{"formula": "aqueous [Y(OH)₄(H₂O)₂]⁻ ion", "case": "distorted octahedral structure, 2S + 1 = 1", "xc": "B3LYP-D4/C-PCM with no outer waters", "shortest bond length from Y to hydroxide [Å]": 2.171, "longest bond length from Y to hydroxide [Å]": 2.255, "bond length from Y to water [Å]": 2.604}